Relaxed structures from a DFT study of chd adsorbed on Mo(110) precovered with 2.3 (EtCp) per nm²

They can include metastable forms and reference structures, such as a clean host or a free molecule. Learned potentials proposed many of the starting structures, and made any amorphous part.

A slab (C34H44Mo100), relaxed in rev-vdW-DF2 with the first 50 atoms held:
178
Lattice="13.6343 0 0 -4.5448 12.8545 0 0 0 25" pbc="T T F"
Mo 0 0 6
Mo 2.727 0 6
Mo 5.454 0 6
Mo 8.181 0 6
Mo 10.907 0 6
Mo -0.909 2.571 6
Mo 1.818 2.571 6
Mo 4.545 2.571 6
Mo 7.272 2.571 6
Mo 9.998 2.571 6
Mo -1.818 5.142 6
Mo 0.909 5.142 6
Mo 3.636 5.142 6
Mo 6.363 5.142 6
Mo 9.089 5.142 6
Mo -2.727 7.713 6
Mo 0 7.713 6
Mo 2.727 7.713 6
Mo 5.454 7.713 6
Mo 8.181 7.713 6
Mo -3.636 10.284 6
Mo -0.909 10.284 6
Mo 1.818 10.284 6
Mo 4.545 10.284 6
Mo 7.272 10.284 6
Mo 0.909 1.286 8.226
Mo 3.636 1.286 8.226
Mo 6.363 1.286 8.226
Mo 9.089 1.286 8.226
Mo 11.816 1.286 8.226
Mo 0 3.856 8.226
Mo 2.727 3.856 8.226
Mo 5.454 3.856 8.226
Mo 8.181 3.856 8.226
Mo 10.907 3.856 8.226
Mo -0.909 6.427 8.226
Mo 1.818 6.427 8.226
Mo 4.545 6.427 8.226
Mo 7.272 6.427 8.226
Mo 9.999 6.427 8.226
Mo -1.818 8.998 8.226
Mo 0.909 8.998 8.226
Mo 3.636 8.998 8.226
Mo 6.363 8.998 8.226
Mo 9.089 8.998 8.226
Mo -2.727 11.569 8.226
Mo 0 11.569 8.226
Mo 2.727 11.569 8.226
Mo 5.454 11.569 8.226
Mo 8.181 11.569 8.226
Mo 0 0.01 10.433
Mo 7.259 2.586 10.398
Mo 9.991 2.551 10.442
Mo 0.91 5.143 10.435
Mo 3.628 5.138 10.415
Mo 9.07 5.143 10.447
Mo 2.738 7.69 10.414
Mo -0.917 10.274 10.427
Mo 4.56 10.29 10.439
Mo -1.811 12.84 10.434
Mo 0.899 12.851 10.428
Mo 8.167 0.006 10.457
Mo 1.814 2.576 10.454
Mo 4.548 2.579 10.466
Mo 12.693 2.577 10.465
Mo 6.341 5.148 10.451
Mo 11.811 5.149 10.512
Mo -2.725 7.718 10.451
Mo 0.012 7.721 10.456
Mo 5.456 7.701 10.486
Mo 8.194 7.707 10.501
Mo 1.834 10.268 10.468
Mo 7.292 10.282 10.451
Mo 9.986 10.296 10.488
Mo 6.384 12.836 10.481
Mo 0.886 1.283 12.517
Mo 8.17 3.888 12.546
Mo 6.448 1.334 12.649
Mo 9.125 1.259 12.58
Mo 11.73 1.27 12.614
Mo 2.673 3.855 12.648
Mo 5.386 3.88 12.579
Mo -0.908 6.434 12.635
Mo 1.799 6.399 12.603
Mo 4.586 6.451 12.635
Mo -1.754 9.014 12.57
Mo 0.856 9.029 12.587
Mo 6.352 9.03 12.6
Mo 9.171 9.047 12.636
Mo -2.69 11.636 12.582
Mo 0.015 11.617 12.635
Mo 2.708 11.59 12.587
Mo 5.401 11.554 12.588
Mo 3.657 1.306 12.744
Mo 10.817 3.851 12.696
Mo 3.546 8.998 12.708
Mo -0.058 3.84 12.763
Mo 7.238 6.37 12.785
Mo 10.015 6.499 12.783
Mo 8.211 11.53 12.839
C 1.486 12.674 14.434
H -2.098 11.674 14.546
C -3.99 12.824 14.461
H 0.863 1.052 14.569
C 5.239 2.034 14.568
C 9.188 4.03 14.589
C 7.972 4.92 14.618
C 3.998 7.529 14.599
C 5.045 9.61 14.561
C 6.487 1.222 14.746
C 1.496 3.748 14.692
C 10.363 4.928 14.69
C 2.187 5.041 14.661
C -0.139 5.389 14.671
C 1.161 6.102 14.721
C 8.486 6.311 14.747
C 5.477 7.267 14.657
C 6.118 8.608 14.727
C -0.006 12.628 14.666
C 3.729 8.972 14.811
C 8.752 10.327 14.806
C 8.221 12.685 14.781
C 4.064 1.171 14.854
C 0.055 3.939 14.927
H 5.154 10.636 14.943
H 2.099 11.88 14.9
H 12.157 0.722 15.021
H 5.233 3.07 14.961
C 9.937 6.303 14.963
H 8.388 9.307 14.972
C 7.733 11.365 14.994
H 1.982 2.869 15.121
H -1.015 5.893 15.092
H 3.339 6.867 15.148
H 9.306 0.96 15.192
H 9.183 3.117 15.185
H 7.121 4.605 15.234
H 11.273 4.569 15.164
H 3.154 5.134 15.158
C -3.001 11.92 15.181
H 7.926 7.072 15.295
H -0.396 11.853 15.335
H 5.808 6.504 15.374
H 1.279 6.969 15.378
H 6.756 11.196 15.442
H 6.88 8.783 15.491
H -2.868 9.804 15.465
H 3.353 1.434 15.645
C -3.612 10.604 15.608
H 1.815 9.067 15.797
C 7.32 1.476 15.982
H 11.978 3.056 15.972
H -2.053 7.323 15.96
C 2.851 9.418 15.957
H 2.796 10.519 15.957
H -2.529 12.463 16.02
C 8.652 0.736 16.061
H -0.157 2.148 16.069
H 7.486 2.562 16.079
C -0.565 3.172 16.079
C 10.507 7.114 16.103
H 10.01 8.094 16.108
H 3.969 12.498 16.071
H 9.759 10.62 16.685
H 6.708 1.193 16.864
H 9.204 1.014 16.974
C 3.37 8.95 17.324
C -0.234 3.819 17.433
H 3.392 7.851 17.387
H -0.619 4.848 17.485
H 10.753 5.444 17.5
C 10.27 6.431 17.459
H 4.393 9.316 17.499
H 0.856 3.865 17.585
H 9.193 6.282 17.635
H 2.73 9.322 18.138
H -0.673 3.247 18.265
H 10.668 7.04 18.284

A slab (C34H44Mo100), relaxed in rev-vdW-DF2 with the first 50 atoms held:
178
Lattice="13.6343 0 0 -4.5448 12.8545 0 0 0 25" pbc="T T F"
Mo 0 0 6
Mo 2.727 0 6
Mo 5.454 0 6
Mo 8.181 0 6
Mo 10.907 0 6
Mo -0.909 2.571 6
Mo 1.818 2.571 6
Mo 4.545 2.571 6
Mo 7.272 2.571 6
Mo 9.998 2.571 6
Mo -1.818 5.142 6
Mo 0.909 5.142 6
Mo 3.636 5.142 6
Mo 6.363 5.142 6
Mo 9.089 5.142 6
Mo -2.727 7.713 6
Mo 0 7.713 6
Mo 2.727 7.713 6
Mo 5.454 7.713 6
Mo 8.181 7.713 6
Mo -3.636 10.284 6
Mo -0.909 10.284 6
Mo 1.818 10.284 6
Mo 4.545 10.284 6
Mo 7.272 10.284 6
Mo 0.909 1.286 8.226
Mo 3.636 1.286 8.226
Mo 6.363 1.286 8.226
Mo 9.089 1.286 8.226
Mo 11.816 1.286 8.226
Mo 0 3.856 8.226
Mo 2.727 3.856 8.226
Mo 5.454 3.856 8.226
Mo 8.181 3.856 8.226
Mo 10.907 3.856 8.226
Mo -0.909 6.427 8.226
Mo 1.818 6.427 8.226
Mo 4.545 6.427 8.226
Mo 7.272 6.427 8.226
Mo 9.999 6.427 8.226
Mo -1.818 8.998 8.226
Mo 0.909 8.998 8.226
Mo 3.636 8.998 8.226
Mo 6.363 8.998 8.226
Mo 9.089 8.998 8.226
Mo -2.727 11.569 8.226
Mo 0 11.569 8.226
Mo 2.727 11.569 8.226
Mo 5.454 11.569 8.226
Mo 8.181 11.569 8.226
Mo 0.029 0 10.407
Mo 5.473 0.012 10.446
Mo 1.821 2.588 10.446
Mo 4.552 2.606 10.398
Mo 0.897 5.137 10.447
Mo 11.802 5.119 10.433
Mo -0.024 7.695 10.445
Mo 5.445 7.7 10.39
Mo 8.178 7.716 10.434
Mo 10.001 10.256 10.447
Mo 6.38 12.845 10.424
Mo 2.729 0.002 10.455
Mo -0.887 2.576 10.488
Mo 7.273 2.584 10.478
Mo 9.995 2.557 10.454
Mo 3.609 5.145 10.482
Mo 9.105 5.127 10.501
Mo 6.361 5.162 10.458
Mo 2.714 7.729 10.503
Mo 10.867 7.708 10.466
Mo -0.899 10.272 10.481
Mo 1.794 10.309 10.47
Mo 4.534 10.278 10.456
Mo 7.275 10.293 10.454
Mo 3.652 12.827 10.452
Mo 11.933 1.247 12.511
Mo 3.689 1.323 12.512
Mo 6.335 8.991 12.504
Mo 6.421 1.285 12.576
Mo 9.094 1.293 12.57
Mo 0.009 3.843 12.598
Mo 2.686 3.924 12.613
Mo -0.931 6.434 12.564
Mo 7.204 6.387 12.65
Mo 9.923 6.492 12.568
Mo 3.636 9.083 12.585
Mo 8.186 11.535 12.575
Mo -2.676 11.586 12.588
Mo 2.719 11.608 12.586
Mo 5.437 3.812 12.701
Mo 8.128 3.956 12.688
Mo 1.72 6.492 12.709
Mo 4.495 6.483 12.704
Mo -1.844 8.959 12.676
Mo 9.013 9.033 12.734
Mo 0.875 9.077 12.742
Mo -0.037 11.69 12.746
Mo 1.003 1.291 12.842
Mo 5.485 11.59 12.798
Mo 10.852 3.739 12.855
C 4.233 4.763 14.539
C 3.776 0.438 14.586
H 12.221 1.519 14.572
C 2.787 1.588 14.577
C 10.155 2.414 14.586
C 11.581 2.44 14.552
C 6.577 4.989 14.614
C 5.949 6.359 14.61
C 0.212 6.681 14.61
C -1.072 7.466 14.606
C 7.251 9.217 14.587
C 5.83 9.709 14.632
C 8.124 10.401 14.612
C -1.586 12.058 14.61
C -3.039 12.511 14.626
H 9.587 1.447 14.68
C 9.528 3.711 14.719
C 1.305 7.677 14.721
C -0.68 8.889 14.709
C 7.214 11.592 14.7
H 8.431 3.557 14.762
H -0.341 3.69 14.796
C 12.176 3.746 14.761
C 5.48 3.987 14.831
C 4.49 6.208 14.792
H 3.263 4.381 14.913
C 0.758 9.013 14.938
C 5.827 11.16 14.925
C 1.44 1.103 14.956
H 3.099 2.529 15.019
H 5.058 9.083 15.102
H 4.653 0.517 15.236
H 0.271 5.768 15.209
H -1.923 7.123 15.2
H 6.419 7.14 15.205
H 2.267 7.425 15.172
H 7.552 8.364 15.198
H -1.369 9.604 15.164
H -3.744 11.882 15.168
H 7.566 12.485 15.222
H 6.82 1.529 15.288
H 7.424 4.891 15.297
H 8.997 10.375 15.276
H 9.856 5.743 15.363
H -1.321 11.302 15.356
H 3.972 6.741 15.598
C 10.056 4.716 15.735
H 2.483 9.998 15.707
H 1.055 11.02 15.662
C 11.567 4.503 15.944
C 1.394 9.994 15.889
H 3.928 11.6 15.854
H 4.582 2.541 16.135
C 5.519 3.111 16.07
H 1.218 3.67 16.061
H -1.562 5.457 16.135
C 5.003 11.729 16.062
H 5.171 12.817 16.119
H -0.273 1.503 16.24
C 6.687 2.137 16.205
C 0.828 1.522 16.288
H 7.643 2.647 16.398
H 9.524 4.628 16.704
C 1.292 2.879 16.825
H 11.727 3.888 16.851
H 1.099 0.749 17.035
H 6.515 1.443 17.044
H 5.512 3.784 16.953
H 2.34 2.841 17.158
C 1.11 9.655 17.359
H 5.145 10.014 17.416
C 5.361 11.094 17.414
H 1.477 8.647 17.608
H 0.03 9.68 17.569
H 6.432 11.221 17.635
H 0.681 3.185 17.687
H 1.605 10.373 18.031
H 4.785 11.554 18.232

A slab (C34H44Mo100), relaxed in rev-vdW-DF2 with the first 50 atoms held:
178
Lattice="13.6343 0 0 -4.5448 12.8545 0 0 0 25" pbc="T T F"
Mo 0 0 6
Mo 2.727 0 6
Mo 5.454 0 6
Mo 8.181 0 6
Mo 10.907 0 6
Mo -0.909 2.571 6
Mo 1.818 2.571 6
Mo 4.545 2.571 6
Mo 7.272 2.571 6
Mo 9.998 2.571 6
Mo -1.818 5.142 6
Mo 0.909 5.142 6
Mo 3.636 5.142 6
Mo 6.363 5.142 6
Mo 9.089 5.142 6
Mo -2.727 7.713 6
Mo 0 7.713 6
Mo 2.727 7.713 6
Mo 5.454 7.713 6
Mo 8.181 7.713 6
Mo -3.636 10.284 6
Mo -0.909 10.284 6
Mo 1.818 10.284 6
Mo 4.545 10.284 6
Mo 7.272 10.284 6
Mo 0.909 1.286 8.226
Mo 3.636 1.286 8.226
Mo 6.363 1.286 8.226
Mo 9.089 1.286 8.226
Mo 11.816 1.286 8.226
Mo 0 3.856 8.226
Mo 2.727 3.856 8.226
Mo 5.454 3.856 8.226
Mo 8.181 3.856 8.226
Mo 10.907 3.856 8.226
Mo -0.909 6.427 8.226
Mo 1.818 6.427 8.226
Mo 4.545 6.427 8.226
Mo 7.272 6.427 8.226
Mo 9.999 6.427 8.226
Mo -1.818 8.998 8.226
Mo 0.909 8.998 8.226
Mo 3.636 8.998 8.226
Mo 6.363 8.998 8.226
Mo 9.089 8.998 8.226
Mo -2.727 11.569 8.226
Mo 0 11.569 8.226
Mo 2.727 11.569 8.226
Mo 5.454 11.569 8.226
Mo 8.181 11.569 8.226
Mo -0.002 0.005 10.426
Mo 9.987 2.547 10.436
Mo 7.245 2.576 10.397
Mo 6.345 5.144 10.424
Mo 9.077 5.132 10.426
Mo 0.916 5.165 10.43
Mo 3.649 5.162 10.437
Mo 0.008 7.738 10.445
Mo 2.748 7.737 10.435
Mo -0.92 10.279 10.438
Mo 7.284 10.257 10.449
Mo -1.823 12.839 10.425
Mo 0.889 12.849 10.441
Mo 8.155 0.01 10.465
Mo 1.821 2.586 10.465
Mo 4.544 2.577 10.477
Mo 12.697 2.574 10.456
Mo 11.809 5.144 10.517
Mo -2.709 7.707 10.472
Mo 5.445 7.722 10.496
Mo 8.213 7.7 10.478
Mo 1.849 10.272 10.495
Mo 4.542 10.289 10.453
Mo 9.989 10.284 10.49
Mo 6.375 12.831 10.468
Mo 0.885 1.257 12.52
Mo 8.16 3.859 12.524
Mo 1.805 6.428 12.544
Mo 6.37 8.975 12.523
Mo 5.435 11.583 12.535
Mo 9.125 1.27 12.573
Mo 11.73 1.278 12.607
Mo 5.374 3.86 12.584
Mo 4.579 6.387 12.571
Mo -1.774 9.013 12.581
Mo 0.858 9.046 12.57
Mo 9.136 9.039 12.637
Mo -2.735 11.603 12.594
Mo 0.009 11.626 12.636
Mo 2.704 11.6 12.603
Mo 3.613 1.286 12.744
Mo 6.434 1.326 12.689
Mo -0.065 3.805 12.747
Mo 10.827 3.843 12.669
Mo 2.643 3.909 12.681
Mo -0.843 6.444 12.705
Mo 7.298 6.365 12.673
Mo 10.022 6.463 12.793
Mo 8.149 11.515 12.791
Mo 3.621 8.975 13.065
C -4.068 12.769 14.439
C 5.131 2.122 14.511
C 1.365 12.748 14.52
H 0.887 0.963 14.57
C 9.015 4.005 14.6
C 7.861 4.955 14.586
C 1.978 5.34 14.583
C 0.738 6.196 14.578
H -2.391 11.303 14.62
C -0.151 12.737 14.632
C 8.104 12.781 14.616
C 1.506 3.938 14.678
C 10.237 4.822 14.691
C -0.403 5.27 14.675
C 8.456 6.318 14.692
H 12.125 0.893 14.814
C 3.931 1.284 14.83
C 6.358 1.302 14.791
H 5.131 3.167 14.892
C 0.057 3.893 14.928
H 4.857 5.943 14.928
C 4.974 9.33 14.872
C 3.943 10.355 14.898
C 8.34 10.381 14.86
C 7.424 11.535 14.854
C 9.903 6.232 14.957
H 6.047 9.505 14.961
H 4.12 11.43 14.961
H 2.129 3.163 15.139
H 7.862 9.418 15.093
H 1.922 12.011 15.104
H 8.96 3.082 15.174
H 11.105 4.379 15.179
H 6.966 4.701 15.164
H -1.296 5.625 15.18
H 2.826 5.642 15.197
H 0.676 7.097 15.193
H 7.933 7.141 15.19
C 4.356 8.062 15.159
C 2.7 9.686 15.151
C -3.231 11.775 15.228
H -0.625 11.965 15.245
C 2.966 8.305 15.294
H 1.722 10.137 15.301
H 6.404 11.542 15.252
H 9.065 0.916 15.421
H 6.142 6.989 15.509
C 5.065 6.817 15.596
H 2.24 7.57 15.604
H 3.254 1.55 15.65
C 9.569 10.615 15.744
H -3.429 9.721 15.782
H 12.077 2.901 15.992
H -2.088 7.218 15.999
H -2.676 12.286 16.034
C 7.096 1.63 16.068
H -0.009 2.069 16.052
H 7.269 2.717 16.1
C -0.47 3.07 16.081
C 10.472 7.001 16.128
H 9.973 7.979 16.154
C 8.406 0.885 16.312
H 3.683 12.682 16.56
H 9.231 10.822 16.778
H 6.408 1.42 16.915
C 4.733 6.42 17.042
H 8.959 1.326 17.156
H 3.665 6.191 17.172
H 5.308 5.527 17.334
C -0.149 3.719 17.436
H -0.6 4.72 17.514
H 10.718 5.301 17.49
C 10.224 6.284 17.463
H 0.939 3.834 17.563
H 9.146 6.116 17.618
H 4.989 7.236 17.735
H -0.528 3.109 18.27
H 10.602 6.877 18.31
